Calculations on the reaction Si-O + HF → Si-F + H-O of one molecule with one Si-O bond in porous organosilicate glass (SiCOH) with two methyl groups to three Si (modelled as Si27C18O45H54) (mean over 3 typical bonds) with r2SCAN+rVV10 (remark: barely checked against measurements; the glass is a bond-switching model; probably about 0.2 eV too low, to judge by coupled cluster on molecules) yield a saddle-point energy (isolated molecule + pristine glass taken as zero) of 0.89 eV and an activation energy E_a from the lowest-energy pre-reaction state at the bond of 1.35 eV.